Simulation summary

r2SCAN meta-GGA run on ordered BaAgCuSe1.5S0.5 (space group Cm) finished: energy of formation = -1.02 eV/atom
PET-OMAD-S (machine-learned potential) run on LaLuRh5B4 (space group Fmm2) finished: energy of formation = -0.68 eV/atom
DFT (PBEsol) run on Sr2Mn3As2O2 (space group I4/mmm), (100) surface, 3.9 Å thin film finished: work function = 2.92 eV
HSE06 hybrid DFT run on BaCu2GaS4 (space group I-42m), neutral Ga_S, supercell size: 32 atoms finished: density of states within about 0.4 eV of the Fermi level = 0.230 states/eV per atom
r2SCAN meta-GGA run on Zr5BN4 (space group I4/m), Ti_Zr (next to 1 B and 5 N), substitution level 1/15 finished: substitution energy = 0.50 eV
GFN1-xTB (tight binding) run on ordered Al0.625Ga0.375P0.5As0.5 (space group Cm) finished: transverse speed of sound in a polycrystal = 2.619 km/s, elastic Debye temperature = 304.1 K
r2SCAN meta-GGA run on MnRh5Cu2 (space group I4/mmm), neutral Rh_Mn, supercell size: 32 atoms finished: density of states within about 0.4 eV of the Fermi level = 1.078 states/eV per atom, spin polarisation near the Fermi level = 21.44 %, net spin moment of the cell = 7.566 μB, largest spin moment on one atom = 3.704 μB
r2SCAN meta-GGA run on K3Ta2PbO9 (space group P-3m1), neutral K vacancy (site 1 of 2), 30-atom cell finished: density of states within about 0.4 eV of the Fermi level = 0.548 states/eV per atom
r2SCAN meta-GGA run on YNbSi (space group I4/mmm) finished: density of states within about 0.2 eV of the Fermi level = 1.028 states/eV per atom
HSE06 hybrid DFT run on HfSeTe, neutral V_Se (site 2 of 3) in a sheet, relative to the pure elements, supercell of 27 atoms (remark: doubtful: it includes the strain energy of another functional's geometry) finished: defect formation energy = 3.83 eV
DFT (PBEsol) run on HfTi2N2 (space group Immm), (010) surface, 6.1 Å thin film finished: density of states within about 0.2 eV of the Fermi level = 0.511 states/eV per atom
SCAN run on L12 TiPt3 (space group Pm-3m) (remark: doubtful: the average over energy may be far from the value at the Fermi level itself, and can even change the other way) finished: density of states within about 0.4 eV of the Fermi level = 0.616 states/eV per atom
MS0 run on Nb2TiVS2O6 (space group Amm2) finished: computed band gap = 0.00 eV
r2SCAN+rVV10 run on Hf4Ni3P8 (space group P-4m2) finished: density of states within about 0.4 eV of the Fermi level = 0.388 states/eV per atom
DFT (PBEsol) run on ordered SrSe0.8Te0.2 (space group I4/m) finished: elastic constant C13 = 13.63 GPa, elastic constant C33 = 100.6 GPa, elastic constant C44 = 19.62 GPa, Poisson's ratio (Hill average) = 0.237, longitudinal speed of sound in a polycrystal = 4.099 km/s, transverse speed of sound in a polycrystal = 2.405 km/s
r2SCAN meta-GGA run on GaSe, neutral Ga_Se in a sheet, 36-site supercell, μ_Ga at the Ga-rich limit finished: defect formation energy = 1.95 eV